At the r2SCAN+rVV10 level, SnBaF6 (R-3, No. 148) shows a density-of-states mass of the electrons of 0.64 mₑ, a density-of-states mass of the holes of 28.71 mₑ, an electrons' least distance to the next band, among the states near their edge of 4.30 eV, an electron mass in the lightest direction of 0.65 mₑ, an electron mass in the heaviest direction of 0.66 mₑ and a distance from the electrons' edge to the other spin's of 0.00 eV.